First-principles data

## gas-phase reaction RuCpCl(CO)2 → RuCl(CO)2 + Cp
a collision-limit estimate on ωB97M-V//PBE0-D3(BJ) results
remark: not checked against measurements
upper limit of log10 k∞ (k∞ in s⁻¹) at 200 °C: -16.9
upper limit of log10 k∞ (k∞ in s⁻¹) at 300 °C: -10.3
upper limit of log10 k∞ (k∞ in s⁻¹) at 400 °C: -5.7

## gas-phase reaction Ca(OH)2 → Ca(OH) + OH
a collision-limit estimate on r2SCAN-D4//PBE0-D3(BJ) results
remark: not checked against measurements
upper limit of log10 k∞ (k∞ in s⁻¹) at 200 °C: -31.8
upper limit of log10 k∞ (k∞ in s⁻¹) at 300 °C: -23.2
upper limit of log10 k∞ (k∞ in s⁻¹) at 400 °C: -17.1

## gas-phase reaction GeH3(OtBu) → GeH2(OtBu) + H
a collision-limit estimate on r2SCAN-D4//PBE0-D3(BJ) results
remark: not checked against measurements
upper limit of log10 k∞ (k∞ in s⁻¹) at 200 °C: -19.7
upper limit of log10 k∞ (k∞ in s⁻¹) at 300 °C: -13.3
upper limit of log10 k∞ (k∞ in s⁻¹) at 400 °C: -8.8

## gas-phase reaction Nb(NtBu)(OMe)3 → Nb(NtBu)(OMe)2 + OMe
a collision-limit estimate on ωB97M(2)//PBE0-D3(BJ) results
remark: not checked against measurements
upper limit of log10 k∞ (k∞ in s⁻¹) at 200 °C: -28.7
upper limit of log10 k∞ (k∞ in s⁻¹) at 300 °C: -20.2
upper limit of log10 k∞ (k∞ in s⁻¹) at 400 °C: -14.1

## gas-phase reaction TaCl4(iPr-amd) → TaCl4 + iPr-amd, iPr-amd: N,N'-diisopropylacetamidinato
a collision-limit estimate on CCSD(T)//PBE0-D3(BJ) results
remark: not checked against measurements
upper limit of log10 k∞ (k∞ in s⁻¹) at 200 °C: -23.1
upper limit of log10 k∞ (k∞ in s⁻¹) at 300 °C: -15.4
upper limit of log10 k∞ (k∞ in s⁻¹) at 400 °C: -9.9

## gas-phase reaction InH3(OMe2) → InH3 + Me2O
a collision-limit estimate on PBE0-D3(BJ) results
remark: not checked against measurements
upper limit of log10 k∞ (k∞ in s⁻¹) at 200 °C: 10.5
upper limit of log10 k∞ (k∞ in s⁻¹) at 300 °C: 11.5
upper limit of log10 k∞ (k∞ in s⁻¹) at 400 °C: 12.2

## gas-phase reaction ZnHEt → ZnH + Et
a collision-limit estimate on ωB97M-V//PBE0-D3(BJ) results
remark: not checked against measurements
upper limit of log10 k∞ (k∞ in s⁻¹) at 200 °C: -12.7
upper limit of log10 k∞ (k∞ in s⁻¹) at 300 °C: -7.3
upper limit of log10 k∞ (k∞ in s⁻¹) at 400 °C: -3.6

## gas-phase reaction Y(OiPr)3 → Y(OiPr)2 + OiPr
a collision-limit estimate on ωB97M(2)//PBE0-D3(BJ) results
remark: not checked against measurements
upper limit of log10 k∞ (k∞ in s⁻¹) at 200 °C: -32.2
upper limit of log10 k∞ (k∞ in s⁻¹) at 300 °C: -23.2
upper limit of log10 k∞ (k∞ in s⁻¹) at 400 °C: -17.0